Simulation summary

| Compound | Symmetry | Case | Theory | Result |
|---|---|---|---|---|
| W3S4Se2 | Cm | - | PBE+D3(BJ) | volume 18 Å³ per atom |
| SnPtS4 | P3m1 | Bi_Pt center, 1 out of 4 | rev-vdW-DF2 | substitution energy 1.1 eV |